First-principles data

Au5Ag4In2 (space group Pbam) by DFT-LDA -> near-Fermi-level density of states (DOS, window half-width ≈ 0.4 eV) 0.286 states/eV per atom
aluminium antimonide (space group F-43m) by r²SCAN -> a-axis lattice constant 6.177 Å, crystal density 4.191 g cm⁻³, mean distance to the closest neighbouring atom 2.675 Å, Sb–neighbour distance averaged over the 4 closest atoms 2.675 Å; vs measured: a = 6.13 Å (single crystal, 300 K), density 4.18 g/cm³ (solid at its melting point)
Ca6Sn2O (space group Fm-3m) by sX-LDA -> theoretical smallest direct gap 0.505 eV
Cs2KIrF6 (space group Fm-3m) by WC (remark: doubtful: it includes the strain energy of another functional's geometry) -> ΔHf -2.28 eV per atom
RbVN2 (space group Fd-3m) by vdW-DF3-opt1 -> incompressibility 113 GPa
CuIn (space group I4/m), (1 0 0) facet, 14.1 Å slab by HSE (remark: doubtful: it includes the strain energy of another functional's geometry) -> E_surf 0.79 J/m^2
TiMnRuAl (space group F-43m), (1 1 0) facet, 6.3 Å slab by MS-B86bl (remark: doubtful) -> near-Fermi-level density of states (DOS, window half-width ≈ 0.2 eV) 0.760 states/eV per atom, electron spin polarization in an energy window around EF -8.86 %, highest spin magnetic moment among all atomic sites 3.628 μB
PdNiSn, (010) film, about 9 Å thick (on the ordered crystal's own axes), with Au for the outermost Pd by HSE -> near-Fermi-level density of states (DOS, window half-width ≈ 0.2 eV) 0.315 states/eV per atom
Rh2Co3Ni (space group P3m1), (11-20) facet, 3.9 Å slab by PBEsol+SOC -> workfunction 4.61 eV
Hf3Ta2NbN6 (space group P3m1), point defect O(N) (site 4 of 6), sublattice concentration 1/24 by optB86b-vdW -> near-Fermi-level density of states (DOS, window half-width ≈ 0.4 eV) 0.291 states/eV per atom
ScHfAu4 (space group C2/m) by PET-OMat-S (machine-learned potential) -> Hill-averaged shear modulus GH 55.11 GPa, E_Hill 145.5 GPa, Hill-averaged Poisson ratio 0.321, longitudinal sound velocity vl (polycrystalline) 3.729 km/s, S-wave velocity of the polycrystalline material 1.917 km/s, Debye temperature (elastic) 240.9 K
Ca3SiO (space group Imma), point defect Pt(Ca) (11-fold site), sublattice concentration 1/18 by GGA-PBEsol -> energy of substitution 1.40 eV
Hf6TiMoC6N2 (space group Imm2) by TPSS (remark: doubtful: it includes the strain energy of another functional's geometry) -> ΔHf -1.18 eV per atom
Sr4Cu3Pd (space group Pm) by PET-MAD-S 1.6 (machine-learned potential) -> ΔHf -0.23 eV per atom
HfAg3S4 (space group P-43m), substitutional vanadium impurity at the Hf site, sublattice concentration 1/4 by GGA-PBEsol -> energy of substitution 0.65 eV
InGa5Sb6 (space group P2), point defect P(Sb) (next to 3 Ga and 1 In), sublattice concentration 1/12 by HSE -> theoretical maximum bandgap in the neighbourhood of the Fermi energy 0.523 eV, theoretical energy gap between occupied and unoccupied states 0.523 eV